- Si substituting for Ti at the coincidence interface of C54 TiSi2(001) with Si-terminated 3C-SiC(111), one antisite defect in every 0.59 nm², 3:7 surface cells coincident, 10.7° twist, SiC lattice strained by 1.6% and 1%, axes ordered from a (shortest) to c (longest): r2SCAN (remark: not checked against measurements; an idealized interface, with no sites tried inside the SiC; the antisite atom relaxes over 1 Å off that site) energy change on moving the solute from a substitutional site in bulk TiSi$_2$ to the most stable segregation site -2.53 eV
- monoclinic hafnium dioxide, As$_\text{O}$, threefold O site, charge -1, As relaxed off the site, no free-carrier scattering, 1e20 defects/cm³, 300 K, relaxation-time approximation: PBEsol (partly with r2SCAN force constants) + T-matrix and Boltzmann transport (remark: the same calculation in r2SCAN missed its lab check on dopants that give free carriers; the defect's scattering is probably a little low; the host's anharmonic force constants fit less well than usual) cut-off frequency below which phonon modes account for 50% of the lattice heat conduction 2.0 THz, MFP below which phonons contribute 50% of the lattice thermal conductivity 32 nm
- aluminium nitride in P6$_3$mc, Fe_Al at the (11$\bar{2}$0) prismatic stacking fault, fault vector 1/2[1$\bar{1}$01], defect charge q = 0: r2SCAN μ(Fe) at the nearest site to the fault plane 3.87 Bohr magnetons, local magnetic moment on Fe in the bulk-like region away from the fault 3.89 Bohr magnetons
- OH-terminated amorphous SiO$_2$ (4.1 OH nm⁻²), surface O atom (bonded to Si, and to Ga of the adsorbate; 0.4 Å below the adsorbate-free surface's top heavy atom) beside the adsorbed product of the step O-H* + (O)2GaEt* → (O)3Ga* + C2H6 (earlier: GaEt3 binds at O-H and loses Et as C2H6, then the grafted group loses Et as C2H6 to another O-H), θ = 0.69 nm⁻²: r2SCAN+rVV10 (remark: one small patch, and a learned potential made the glass; the surface is metastable, as it has a lower form; the product may have lower forms) interatomic distance between bonded O and Si atoms 1.61 Å, substrate–adsorbate bond distance d(O–Ga) 1.76 Å